Calculated properties

YCo2B2 (#139), relaxed using the r2SCAN functional / r²SCAN / mean Fermi velocity 5.51 ×10⁵ m/s
Mo(110)-(2×1)-O (θ = 1/2, 3-fold hollow sites), C atom (in C5HF6O2; bonded to 3 F and C; one of 2 alike) of reacted hexafluoroacetylacetone (enol) (split into C5HF6O2 (on Mo) and H (on O)), surface coverage 0.89 nm⁻² / r²SCAN ΔSCF on r²SCAN+rVV10 geometries (remark: not checked against measurements; other products may be lower) / core-level C 1s binding-energy shift (relative to C bonded to 3 F and C in gaseous Hhfac, 1.32, 1.34, 1.35 and 1.54 Å from its heavy neighbours, after adding the adsorbate-free surface's work function) -2.47 eV / initial-state part of the C 1s shift (relative to C bonded to 3 F and C in gaseous Hhfac, 1.32, 1.34, 1.35 and 1.54 Å from its heavy neighbours, after adding the adsorbate-free surface's work function) 0.01 eV / final-state (screening) part of the C 1s shift (relative to C bonded to 3 F and C in gaseous Hhfac, 1.32, 1.34, 1.35 and 1.54 Å from its heavy neighbours, after adding the adsorbate-free surface's work function) -2.48 eV
decomposition of surface-bound CF3CHO to surface-bound CF3CO and hydrogen adatom on Rh(111) / optB88-vdW//rev-vdW-DF2 (remark: not checked against measurements) / reaction energy (each species adsorbed separately) -0.36 eV
adsorbed ZnCl2 on Cu(111) / rev-vdW-DF2 (remark: this method missed its lab check on binding energies; some starts fell apart, so it may be short-lived) / harmonic free energy of adsorption at 10 Pa (200 °C) -0.15 eV / harmonic free energy of adsorption at 10 Pa (300 °C) 0.08 eV / harmonic free energy of adsorption at 10 Pa (400 °C) 0.30 eV
an extra F atom in amorphous Ti35Si22N43, in one cell, at the highest saddle of the easiest endless path, with nearby atoms Si 1.76, Ti 2.27, Ti 2.50, Ti 2.73 Å away, without zero-point energy / r²SCAN (remark: not checked against measurements; for H in metallic glasses such barriers are mostly above the measured ones; a learned potential made the glass) / activation energy of permeation (per atom, from F2 gas) -1.53 eV / activation energy of diffusion 2.78 eV
2×1-reconstructed Si0.5Ge0.5(100) surface, one H per dimer atom, etch step (*Si)2(*SiH)GeH + H2O(g) → (*Si)(*SiH)GeH(OH) + *SiH (H2O breaking the Ge-Si back bond), initial bond lengths at one Ge site: Ge–H 1.54 Å, Ge–Si 2.40, 2.41, 2.44 Å, cell area 1.22 nm² / ωB97M-V//r²SCAN+rVV10 with a CCSD(T) cluster correction (remark: not checked against measurements; one random arrangement of the alloy) / adsorption energy before reaction (negative if bound) -0.24 eV / reaction energy (from the separated reactants to the product) 0.74 eV
gaseous Y(OMe)2⁺, singlet, cation of: dimethoxoyttrium / ωB97X-D3(BJ) / Y-O distance (center to ligand) 1.941 Å / O-Y-O angle 116 degrees
Al/Ni-terminated NiAl(110) with adsorbed H2O / detailed balance with unit sticking on rev-vdW-DF2 (remark: this method missed its lab check on binding energies) / log10 of the desorption rate constant in s⁻¹ (200 °C) 10.0 / log10 of the desorption rate constant in s⁻¹ (300 °C) 10.8 / log10 of the desorption rate constant in s⁻¹ (400 °C) 11.3
amorphous Zr2Al2O7, reaction Al-O + HF → Al-F + H-O of one molecule with one Al-O bond, at one 1.78 Å bond picked as typical, with the attacked Al bonded to 5 O, and the leaving O to 2 Al and 1 Zr at angles of 95° and 136° to the bond / rev-vdW-DF2 on r²SCAN+rVV10 geometries (remark: the same calculation in r2SCAN+rVV10 missed its lab check on reaction energies; a learned potential made the glass; other bonds change too; the search is unsure in glasses with a metal; the molecule falls apart with no barrier; the attacked bond doesn't fully break; includes a lasting rearrangement of the glass) / reaction energy (from the free gas and the empty glass, negative if favourable) 0.07 eV
amorphous InGaZnO4 of low density (4.75 g/cm³), In atom (neighbours O at 2.07, 2.08, 2.11, 2.12 and 2.22 Å; nearest metal Zn at 3.12 Å; 2.6 Å from the defect) at interstitial H (charge 0; as H on metal; nearest metals In at 2.3 Å, In at 2.5 Å, In at 2.6 Å, Ga at 2.7 Å and In at 2.8 Å) / HSE06 on r²SCAN geometries (remark: a learned potential made the glass; the structure isn't a minimum in HSE06; this method's Ga and In couplings were 30 to 70% too small in two measured radicals; the isotropic part lacks core polarization; this form is never the stable one in HSE06) / isotropic ¹¹⁵In hyperfine coupling -104 MHz / principal ¹¹⁵In hyperfine value (smallest in size) -101 MHz / principal ¹¹⁵In hyperfine value (middle in size) -103 MHz / principal ¹¹⁵In hyperfine value (largest in size) -107 MHz
amorphous In-Ga-Zn oxide (In:Ga:Zn = 1:1:2), O atom (neighbours Zn at 1.88 Å (which has 3 O), In at 2.12 Å (5 O), In at 2.19 Å (5 O); 2.44 Å from the defect) at an O vacancy (charge +2; the missing O was bonded to 1 In and 3 Zn; nearest metals In at 2.1 Å, Zn at 2.3 Å, Zn at 2.5 Å, Zn at 2.8 Å and Ga at 3.4 Å) / r²SCAN ΔSCF (remark: not checked against measurements; a learned potential made the glass; without the cell's charged background, about 0.2 eV higher per unit of positive charge) / core-level O 1s binding-energy shift (relative to its element's mean in the defect-free film) -0.20 eV
bare Si(100), with buckled dimers (p(2×2)), reaction MgCp2 → Mg(C5H5)* + C5H5* (dissociative adsorption), 1.18 nm² cell / r²SCAN+rVV10 / zero-point correction to the activation barrier (from an intermediate) -0.02 eV / zero-point correction to the transition-state energy (relative to the separated reactants) 0.00 eV / zero-point correction to the adsorption energy before reaction 0.02 eV / zero-point correction to the reaction energy (from the separated reactants to the product) 0.02 eV